{"formula": "AlNiNa2F7", "sg": "Imma", "case": "neutral Li interstitial defect, 44-site supercell", "xc": "r2SCAN", "calculated widest band gap in the vicinity of the Fermi level [eV]": 2.661, "calculated energy separation between the highest filled and lowest empty states [eV]": 0.000}
{"formula": "InSb3S6", "sg": "Cm", "xc": "HSE06@PBE", "remark": "doubtful: the step to a band edge, which was taken from another method's bands, may not hold here", "calculated widest band gap in the vicinity of the Fermi level [eV]": 0.838, "calculated energy separation between the highest filled and lowest empty states [eV]": 0.838}
{"formula": "ZnCd2MgO4", "sg": "P3m1", "xc": "PBE+D3", "calculated widest band gap in the vicinity of the Fermi level [eV]": 0.365, "calculated energy separation between the highest filled and lowest empty states [eV]": 0.365}
{"formula": "HgCd2S3", "sg": "P3m1", "xc": "r2SCAN", "calculated widest band gap in the vicinity of the Fermi level [eV]": 0.723, "calculated energy separation between the highest filled and lowest empty states [eV]": 0.723}